DFT-PBE predicts that SiSn (space group P-6m2, #187) has a ρ of 4.375 g/cc, an average nearest-neighbor distance ⟨d_NN⟩ of 2.504 angstrom, a unit-cell parameter a of 4.273 angstrom, a unit cell dimension c of 7.049 angstrom and an average Sn-site bond length (4 nearest neighbors) of 2.686 angstrom.
DFT-r2SCAN predicts that YTaAg2Cu8 (space group R3m, #160) (+2% biaxial strain in the (0001) plane, other dimensions held) has a density of states within about 0.4 eV of the Fermi energy of 0.425 states/eV per atom, a strain energy per atom of 10.71 meV/atom and an avg. in-plane stress (+ = tension) of 6.098 GPa.
Tersoff (force field) predicts that Ge3Si (space group C2/m, #12) (-1.6% biaxial strain in the (100) plane) (remark: without LO-TO splitting) has a highest-frequency Γ mode without LO–TO splitting of 506 cm⁻¹.
DFT-PBEsol predicts that hexagonal close-packed Ru (at 4 GPa) has a relative change in volume ΔV/V_0 of -1.109 %.
PET-OMAD-S (machine-learned potential) gives Al5PSb4 (space group R3m, #160) a bulk modulus K of 55 GPa.
rev-vdW-DF2 gives MoReSe4 (space group P-6m2, #187) a unit-cell parameter a of 3.306 angstrom, a unit cell dimension c of 12.85 angstrom, a ρ of 8.161 g/cc and an average nearest-neighbor distance ⟨d_NN⟩ of 2.537 angstrom.
DFT-PBE gives CrWN2 (space group P-6m2, #187) (remark: not the ground state) a cell volume per atom of 9 Å^3/atom.
DFT-PBE gives TiVSi2 (space group Pmm2) (-1.2% biaxial strain in the (010) plane) a cell volume per atom of 14 Å^3/atom.
DFT-PBEsol gives Mn2FePtNi12 (space group Pmmm, #47) (-1% biaxial strain in the (010) plane) a density of states within about 0.4 eV of the Fermi energy of 1.137 states/eV per atom, a spin polarization near E_F of -24.30 %, a maximum spin magnetic moment on a single atom of 3.156 Bohr magnetons, a strain energy per atom of 1.857 meV/atom and an avg. in-plane stress (+ = tension) of -2.814 GPa.
r²SCAN+rVV10 gives GaBN2 (space group Pmm2, #25) (at 3 GPa) a cell volume per atom of 10 Å^3/atom.
DFT-PBEsol predicts that diamond-cubic Ge has a unit-cell parameter a of 5.671 angstrom, a ρ of 5.289 g/cc and an average nearest-neighbor distance ⟨d_NN⟩ of 2.456 angstrom. As measured, it has a = 5.658 Å (diamond cubic, high purity) and a density of 5.323 g/cm³ (at STP).
DFT-r2SCAN gives GeSi2 (space group Imm2, #44) a cell volume per atom of 21 Å^3/atom.